First-principles data

formula; space group; system; functional; remark; surface energy [J/m²]
Mg2Au2Ag3; C2/m; (100) surface, 8.8 Å film; DFT-LDA; doubtful: it includes the strain energy of another functional's geometry; 1.52